- ordered Hf0.5Zr0.5O2 [Pc], O_i-O_i associate, atomically ordered alloy, global-minimum geometry for each charge state q: HSE06 (remark: not checked against measurements) change in formation energy at a hydrostatic volume change of -1.5% (charge 0) 256 meV, change in formation energy at a hydrostatic volume change of +1.5% (charge 0) -252 meV, change in formation energy at -2% biaxial strain in the (001) plane (charge 0) 210 meV, change in formation energy at +2% biaxial strain in the (001) plane (charge 0) -183 meV, change in formation energy at -1% strain under uniaxial stress along [100] (charge 0) 62 meV, change in formation energy at +1% strain under uniaxial stress along [100] (charge 0) -60 meV
- clean (0001) face of α-phase Al2O3, etch step *Al + *OH + HBr(g) → *Al-Br + H2O(g) (HBr turning OH into H2O; once the site has reacted with 1 HBr), 1.37 nm² supercell: rev-vdW-DF2//r2SCAN+rVV10 (remark: not checked against measurements; the barrier may be largely the molecule's release from another site) activation barrier (from the adsorbed state) 0.57 eV, transition-state energy (relative to the separated reactants) -0.36 eV, reverse barrier (from the adsorbed products) 0.62 eV, overall barrier (largest rise from any state to a later one, desorption included) 1.44 eV
- gaseous CFBr, name: bromofluoromethylene: B2GP-PLYP-D3(BJ)//ωB97X-D3(BJ) (remark: not checked against measurements) vertical electron affinity 0.85 eV, adiabatic electron affinity 1.36 eV, anion vertical detachment energy 1.93 eV
- gas-phase dissociation BF3(PMe3)⁺ (in loosely held pieces) → BF3 + PMe3⁺: ωB97M-V//ωB97X-D3(BJ) (remark: not checked against measurements) dissociation energy at 0 K 0.13 eV
- a-In–Ga–Zn–O with cation ratio In:Ga:Zn = 4:2:3, O atom (neighbours Ga at 1.78 Å (which has 4 O), In at 2.05 Å (5 O)), defect-free quenched configuration #4, spectral broadening 1 eV, measured ZnO peak used as the energy calibration standard: r2SCAN with half a core hole (remark: such values missed their lab check; a learned potential made the glass) onset of the O K-edge absorption (where the cross-section reaches 0.25 Mb) 531.05 eV, centroid of the O K-edge absorption (over 528 to 548 eV) 538.39 eV, peak energy of the O K-edge absorption (1st of 3 peaks) 534.1 eV, peak energy of the O K-edge absorption (2nd of 3 peaks) 536.8 eV, peak energy of the O K-edge absorption (3rd of 3 peaks) 544.6 eV
- Si3Ge (P-4m2) with In on 4.17% of the Si sites (1.5×10²¹ cm⁻³), ordered alloy, periodic array of neutral dopants, site beside 2 Si and 2 Ge, at the undoped r2SCAN lattice, site symmetry mm2, no spin-orbit coupling: HSE06 on r2SCAN geometries (remark: not checked against measurements; another form is close in energy, and other methods may prefer it) spectral weight kept by the unfolded band (at the Fermi surface) 64 %, share of the band on In (at the Fermi surface) 11 %, share of the band on the replaced atom before doping (at the Fermi surface) 2.8 %
- monoclinic P21/c phase of Hf0.5Zr0.5O2 with 3.12 cat.% Ca, a compensating O-vacancy site fraction of 1.56% and an uncompensated one of 3.12%, relaxed lattice parameters and positions (zero stress), one Zr16Hf15CaO61 SQS, no configurational averaging: r2SCAN (remark: not checked against measurements) shortest edge of the pseudocubic cell 5.134 Å, middle edge of the pseudocubic cell 5.198 Å, longest edge of the pseudocubic cell 5.320 Å
- HfO2 [Pca21], Al_Hf-V_O associate, ground-state configuration in each charge state: DD-r2SCAN (remark: not checked against measurements) relaxation volume (charge -1, Fermi level at the valence band top) -6.1 Å³, relaxation volume (charge -1, Fermi level at the conduction band bottom) -7.9 Å³, slope of the formation energy with tensile biaxial strain in the (001) plane (charge -1, Fermi level at the valence band top) 90 meV/%, slope of the formation energy with tensile strain under uniaxial stress along [100] (charge -1, Fermi level at the valence band top) 23 meV/%
- (30-32) Ru surface [P63/mmc], miscut from (10-11), no reconstruction, short first interlayer spacing on the terrace, second-lowest-energy step-edge termination (PBEsol), minimum coordination number 6 at Ru: LDA on rescaled PBEsol geometries (remark: not checked against measurements) surface energy 3.9 J/m2
- reaction Al(CH3CH(CH2)CH3)2(CH2CHCH2)* → Al(CH3CH(CH2)CH3)2* + CH2CHCH2* on Al/Co-terminated CoAl(110): harmonic transition-state theory on rev-vdW-DF2 (remark: this method missed its lab check on barriers; no saddle, as the path falls straight to the products) log10 of the backward rate constant in s⁻¹ (300 °C, per site at unit coverages) 10.5, log10 of the reaction probability per collision from the gas (300 °C) 0.0
- transition state of the gas-phase silylation Rh(C2H4)2(acac) + SiH4 → Rh(C2H4)2(SiH3) + Hacac, singlet path, step 1 of 2; Hacac: acetylacetone (enol), acac: acetylacetonate: ωB97X-D3(BJ) Rh-O distance (bond that the reaction breaks) 2.03 Å, Rh-O Mayer bond order (bond that the reaction breaks) 0.77, H-Si distance (bond that the reaction breaks) 1.60 Å, H-Si Mayer bond order (bond that the reaction breaks) 0.60, Rh-Si distance (bond that the reaction forms) 2.52 Å, Rh-Si Mayer bond order (bond that the reaction forms) 0.51
- borophosphosilicate glass with three B and two P to 14 Si (modelled as Si28B6P4O75), reaction P-O + H2O → P-OH + H-O of one molecule with one P-O bond, at one 1.56 Å bond picked as typical, with the attacked P bonded to 4 O, and the leaving O to 1 P and 1 Si at an angle of 151° to the bond: r2SCAN+rVV10 (remark: barely checked against measurements; the glass is a bond-switching model; other bonds change too; probably about 0.2 eV too low, to judge by coupled cluster on molecules; the highest of 2 saddles; the H passes by way of another atom; includes the molecule's move from another atom, where it may react more easily; a higher saddle may lie on the way) activation barrier (from the molecule's lowest state beside the bond) 2.17 eV
- AlN, O_i center: DD-RSH-CAM (remark: a lower state may be missing; this method missed its lab check on levels) zero phonon line (electron capture at charge +1) 4.57 eV, relaxation energy (electron capture at charge +1) 1.36 eV, mean phonon energy (electron capture at charge +1) 86 meV, lower bound on the Huang Rhys factor (electron capture at charge +1) 15.8, classical barrier to nonradiative capture (electron capture at charge +1) 1.89 eV, emission peak if radiative (electron capture at charge +1) 3.21 eV
- chlorine interstitial defect in amorphous In-Ga-Zn oxide of metal composition In:Ga:Zn = 1:1:4, at a site where it rests at charge -1 as a chloride ion, with Cl bonded to Zn at 2.50 Å, Zn at 2.83 Å, In at 2.84 Å, Fermi level at the conduction band minimum, against ½Cl2: r2SCAN (remark: a learned potential made the glass; not checked against measurements; one site in one model) formation energy (charge -1) -1.20 eV
- GaN, Ni_Ga center, charge 0, spin 3/2, about C3v symmetry, nucleus: Ga with 4 N at 1.95 Å, 5.51 Å from the atom with the most spin, mean of 3 alike: HSE06 (remark: the isotropic part lacks core polarization) isotropic ⁶⁹Ga hyperfine coupling a -0.89 MHz, axial ⁶⁹Ga hyperfine coupling b (A∥ = a + 2b) 0.12 MHz
- wurtzite BeO, S_O center: DD-RSH-CAM distance from the S atom to its nearest neighbour, Be (charge -2) 1.92 Å, displacement of the S atom from the lattice site (charge -2) 0.11 Å
- Si(100)-(2×1), with one Br on each dimer atom, one impact of a neutral 15 eV Ar atom, incident along the normal, aimed at a point 0.1 Å from the middle of the widest gap between the top atoms, on a line that passes 1.90 Å from Si 1.2 Å below the top and 0.15 Å from Si 2.5 Å below the top, slab at 0 K, at the moment of the greatest force on the projectile: r2SCAN molecular dynamics (remark: one trajectory, not a mean) force on the projectile 11.3 eV/Å, distance from the projectile to the nearest Si atom 1.89 Å, depth of the projectile (below the host's highest atom, negative above it) 0.76 Å
- reaction IrF2* + H* → IrF* + HF* on the Ir(111) surface: RPBE//rev-vdW-DF2 (remark: this method puts whole depositions too far uphill) reaction energy (each species adsorbed separately) -0.41 eV
- gaseous CrO2Br⁺, singlet, cation of: bromodioxochromium: ωB97M-V//ωB97X-D3(BJ) (remark: a ground state's spin is unsure) electronic energy of the triplet relative to the singlet -0.12 eV
- a-InGaZnO4 at a low density of 4.75 g/cm³, O atom (bonded to 2 In and 1 Ga; 2.42 Å from the defect) at an O vacancy (charge +2; the missing O was bonded to 2 In and 2 Zn; nearest metals Zn at 1.9 Å, Zn at 2.3 Å, In at 2.3 Å, In at 3.0 Å and Zn at 3.3 Å): r2SCAN (remark: not checked against measurements; a learned potential made the glass; the structure isn't a minimum in HSE06; includes a lasting rearrangement of the glass; without the cell's charged background, about 0.2 eV higher per unit of positive charge; with the core hole its sign may differ) initial-state O 1s binding-energy shift (relative to its element's mean in the defect-free film) -0.23 eV, initial-state O 1s binding-energy shift (relative to the same atom without the defect) 0.25 eV
- a-In–Ga–Zn–O with cation ratio In:Ga:Zn = 3:1:1, 11 O atoms (those within 4 Å of the defect) at an O vacancy (charge 0; the missing O was bonded to 4 In; nearest metals In at 1.9 Å, In at 2.0 Å, In at 2.6 Å, In at 2.6 Å and In at 3.6 Å): r2SCAN (remark: not checked against measurements; a learned potential made the glass) mean initial-state O 1s binding-energy shift (relative to the same atoms without the defect) 0.10 eV
- the gas-phase dissociation Rh(allyl)(CO)2 → Rh(CO)2 + allyl: ωB97M-V//ωB97X-D3(BJ) (remark: not checked against measurements) bond dissociation energy at 0 K 3.25 eV
- H2O on the 2×1 Ge(100) surface, each dimer half OH- and half H-terminated, with the OH ends all on one side of the row, not dissociated, surface concentration 0.78E14 cm-2: ωB97M-V//r2SCAN+rVV10 (remark: not checked against measurements) adsorption energy (negative if bound) -0.67 eV
- Rh(C2H4)2Cp adsorbed on Rh(211): detailed balance with unit sticking on optB88-vdW//rev-vdW-DF2 (remark: the same calculation in rev-vdW-DF2 missed its lab check on binding energies; some starts fell apart, so it may be short-lived) log10 of the desorption rate constant in s⁻¹ (200 °C) -12.2, log10 of the desorption rate constant in s⁻¹ (300 °C) -6.8, log10 of the desorption rate constant in s⁻¹ (400 °C) -3.0